| Crystal | Space group | Case | Functional | Result | measured |
|---|---|---|---|---|---|
| In2SnTe5 | P1, triclinic | - | PBEsol | theoretical density 5.458 g/cc; average nearest-neighbor distance 2.816 Å; lattice parameter along the a axis 6.821 Å; b 7.242 Å; unit-cell edge length c 7.274 Å; mean bond length at the Te site for 2-fold coordination 2.832 Å | - |
| Fr2CdH4 | I4/mmm | - | r2SCAN | theoretical density 6.215 g/cc; average nearest-neighbor distance 2.350 Å; lattice parameter along the a axis 4.465 Å; unit-cell edge length c 15.08 Å; avg. NN distance at the Cd site (6 neighbors) 2.128 Å | - |
| SiSe2 | I-42d | - | r2SCAN | theoretical density 3.897 g/cc; average nearest-neighbor distance 2.289 Å; lattice parameter along the a axis 5.887 Å; unit-cell edge length c 9.148 Å; mean bond length at the Se site for 2-fold coordination 2.289 Å | SiSe2 (Ibam): density 3.65 g/cm³ |
| Ag8Sn3Ge | P1 | - | PBEsol | theoretical density 9.616 g/cc; average nearest-neighbor distance 2.864 Å; lattice parameter along the a axis 5.156 Å; b 6.724 Å; unit-cell edge length c 7.244 Å; mean bond length at the Sn site for 12-fold coordination 3.001 Å | - |
| spinel GeNi2O4 | - | -1% biaxial strain in the (001) plane | HSE06 | theoretical density 6.118 g/cc; average nearest-neighbor distance 1.850 Å; smallest first-neighbour distance of nickel 2.044 Å; maximum distance from Ni to its first-shell neighbors 2.070 Å; strain perpendicular to the (001) plane 0.960 % | - |
| Co4ScTi | F-43m, cubic | - | r2SCAN | theoretical density 7.331 g/cc; average nearest-neighbor distance 2.495 Å; lattice parameter along the a axis 6.677 Å; avg. NN distance at the Co site (6 neighbors) 2.361 Å | - |
| B4Ba2CoIr2Rh | C222, orthorhombic | - | r2SCAN | theoretical density 8.413 g/cc; average nearest-neighbor distance 2.321 Å; lattice parameter along the a axis 5.455 Å; b 11.46 Å; unit-cell edge length c 5.454 Å; mean bond length at the Rh site for 4-fold coordination 2.129 Å | - |
| AgPd2Sn | P4/mmm, tetragonal | - | r2SCAN | theoretical density 10.73 g/cc; lattice parameter along the a axis 3.361 Å; unit-cell edge length c 6.023 Å; avg. NN distance at the Pd site (10 neighbors) 2.853 Å | - |
| Ge5S2Se2Te | R3m | - | r2SCAN | theoretical density 5.033 g/cc; average nearest-neighbor distance 2.619 Å; lattice parameter along the a axis 3.914 Å; unit-cell edge length c 53.18 Å; avg. NN distance at the Ge site (6 neighbors) 2.896 Å | - |
| Cu10InSn | C2/m, monoclinic | - | r2SCAN | theoretical density 9.188 g/cc; average nearest-neighbor distance 2.546 Å; mean bond length at the Sn site for 12-fold coordination 2.686 Å; mean bond length at the In site for 12-fold coordination 2.690 Å | - |
| BaSrZn3O5 | Amm2 | - | PBEsol | theoretical density 5.728 g/cc; average nearest-neighbor distance 2.089 Å; lattice parameter along the a axis 3.550 Å; b 4.166 Å; unit-cell edge length c 19.64 Å; avg. NN distance at the Zn site (4 neighbors) 2.016 Å | - |
| Ga2Mg | R32, rhombohedral | - | r2SCAN | theoretical density 4.901 g/cc; average nearest-neighbor distance 2.906 Å; lattice parameter along the a axis 5.231 Å; unit-cell edge length c 14.05 Å; avg. NN distance at the Ga site (12 neighbors) 2.969 Å | - |